With r²SCAN, we obtain for NaPb2ScO6 (space group R3) a theoretical minimum direct energy gap of 1.42 eV and a theoretical energy gap including spin-orbit interaction of 1.32 eV.
With HSE06, we obtain for BiMoO6Pa (space group No. 163) a theoretical minimum direct energy gap of 1.61 eV.